Formula	Case	Theory	Remark	Stable charge across the gap of amorphous InGa3Zn2O8 [e]
regular Ga atom (as a self-trapping site) near the interface of amorphous Al2O3 on amorphous InGa3Zn2O8	site in the amorphous InGa₃Zn₂O₈ film, 4.1 Å off interface 1, CN = 4 (O)	HISS	one site in one model; shallow levels aren't counted	0.00